Simulation summary

We ran DFT-LDA on a lithium substitutional on palladium in Mg-Pt-Pd compound Mg₃PtPd₂ (P4/mmm) (25% Li doping) and found that its density of states within about 0.4 eV of the Fermi level is 0.367 states/eV per atom.

We ran SOGGA on a neutral Ga vacancy in TiNb2Ga4 (I4/mmm) (28-atom cell) and found that its density of states within about 0.4 eV of the Fermi level is 0.545 states/eV per atom.

We ran HSEsol on neutral carbon in an interstitial position in Hf-Pd-Bi compound Hf₂Pd₉Bi (P4/mmm) (24-site supercell) and found that its density of states within about 0.4 eV of the Fermi level is 0.337 states/eV per atom.

When a lead substitutional on molybdenum in beta-molybdenum digermanide (I4/mmm) (6.25% Pb doping) is calculated with r2SCAN meta-GGA, the density of states within about 0.4 eV of the Fermi level is 0.287 states/eV per atom.

When a bismuth substitutional on iridium in L12 NbIr₃ (1 out of 24) is calculated with optPBE-vdW, the density of states within about 0.4 eV of the Fermi level is 0.471 states/eV per atom.

When a neutral palladium-on-nickel antisite defect in palladium nickel silicide PdNi₂Si₂ (P4/mbm) (30-site supercell) is calculated with HSE06 hybrid DFT, the density of states within about 0.4 eV of the Fermi level is 0.114 states/eV per atom.

We ran MS-B86bl on a phosphorus substitutional on carbon (next to 3 Mo and 3 Nb) in niobium molybdenum aluminum carbide Nb₂Mo₂AlC₃ (P6₃/mmc) (16.7% P doping) and found that its density of states within about 0.4 eV of the Fermi level is 0.523 states/eV per atom.

We ran r2SCAN+SOC on a neutral copper-on-aluminum antisite defect (10-fold site) in Yb-Cu-Al compound YbCu₄Al₈ (Immm) (26-site supercell) and found that its density of states within about 0.4 eV of the Fermi level is 0.772 states/eV per atom.

We ran DFT-LDA on the yttrium nickel silicide YNi₁₁Si (C2/m) and found that its density of states within about 0.4 eV of the Fermi level is 1.646 states/eV per atom, its spin polarisation near the Fermi level is -6.52 % and its largest spin moment on one atom is 0.087 μB.

We ran HSE06 hybrid DFT on the Au-Ag-In compound Au₃Ag₂In₃ (C2/m) and found that its density of states within about 0.4 eV of the Fermi level is 0.260 states/eV per atom.

We ran rSCAN on a chlorine substitutional on boron (site 1 of 2) in tantalum aluminum boride Ta₃AlB₈ (P6/mmm) (12.5% Cl doping) (remark: doubtful: the average over energy may be far from the value at the Fermi level itself, and can even change the other way) and found that its density of states within about 0.4 eV of the Fermi level is 0.249 states/eV per atom.

We ran r2SCAN+rVV10 on Co3Sn2 (R-3m) and found that its density of states within about 0.4 eV of the Fermi level is 0.565 states/eV per atom, its spin polarisation near the Fermi level is -36.16 % and its largest spin moment on one atom is 1.615 μB.

When a neutral indium interstitial in Ag-In-Al compound Ag₆InAl (R3̄) (32-site supercell) is calculated with HSE06 hybrid DFT, the density of states within about 0.4 eV of the Fermi level is 0.240 states/eV per atom.

We ran GGA-PBEsol on a tin substitutional on silicon in scandium palladium aluminum silicide Sc₃PdAl₃Si₂ (P31m) (1 out of 6) (remark: doubtful: the average over energy may be far from the value at the Fermi level itself, and can even change the other way) and found that its density of states within about 0.4 eV of the Fermi level is 0.441 states/eV per atom.

When a silver substitutional on scandium in discandium carbide (P3̄m1) (25% Ag doping) is calculated with BEEF-vdW, the density of states within about 0.4 eV of the Fermi level is 0.712 states/eV per atom.

We ran HSE06 hybrid DFT on Si substituting for In (site 1 of 7) in In7N3P3As (Cm) (14.3% Si) and found that its density of states within about 0.4 eV of the Fermi level is 0.134 states/eV per atom.